Simulation summary

Task: estimate the HSE06 result for a vacancy–aluminum defect pair (V_O–Al_Si) in zircon (O4SiZr) (charge 0, spin 1/2, about Cs symmetry, nucleus: Zr with 7 O at 2.07 to 2.25 Å, 3.69 Å from the atom with the most spin) (remark: the isotropic part is numerically unsure by about 3 MHz; the isotropic part lacks core polarization).
Answer: isotropic ⁹¹Zr HFCC -39.1 MHz

Task: estimate the rev-vdW-DF2 result for 4L GaS (AbbA/BccB/CbbC/BccB) (stacking order: bottom → top, anions: uppercase) (remark: not checked against measurements; this method probably binds layers somewhat too strongly).
Answer: interlayer binding energy Eb per interface 15.82 meV/Å^2

Task: estimate the RPBE ΔSCF on r²SCAN+rVV10 geometries result for a Cl atom (in Cl3Mo; bonded to Mo, and to Ti of the surface; one of 2 alike) of reacted MoCl5 (split into Cl3Mo (on Si and Ti) and 2 × Cl (on Ti)) on clean (001) face of TiSi2 in the C54 structure (adsorbate coverage of 0.64 per nm²) (remark: its lab check passed, but had no case like this; the thin slab distorts; the surface is metastable, as it has a lower form; may be in another magnetic state; other products may be lower).
Answer: binding energy of the Cl 2p3/2 photoemission line (zero at the Fermi level, calibrated using one measured line) 198.73 eV

Q: What does PBEsol on HSE06 geometries give for Ir on Ti's site in tetragonal SrTiO3 [I4/mcm] (charge +1, spin 1, about C1 symmetry) (remark: some of the distortion may be the host's own)?
A: The total spin population on the Ir atoms is 0.98 electrons, the total spin population on the O atoms is 0.96 electrons, the total spin population on the Sr atoms is 0.03 electrons and the total spin population on the Ti atoms is 0.04 electrons.